Crystal & System & Method & Remark & Zero-point energy correction to the transition-state energy, relative to the separated reactants [eV] & ΔZPE_ads (before reaction) [eV] & Zero-point vibrational energy correction to the reaction energy, separated reactants to product [eV] \\
\hline
am-SiO2 with 4.1 F per nm² of surface & etch step (*O)2SiF2 + Cl(g) → (*O)SiClF2 + *O• (Cl• breaking the Si-O back bond, from the Si side; once the site has reacted with 1 HF), four-coordinate silicon site, initial bond distances 1.56 and 1.57 Å to fluorine, 1.60 and 1.60 Å to oxygen, 1.45 nm² cell & r²SCAN+rVV10 & one patch of a glass that a learned potential made; one site of one small amorphous model; the surface is metastable, as it has a lower form; without the halogen atom's spin-orbit coupling & -0.01 & 0.02 & -0.01 \\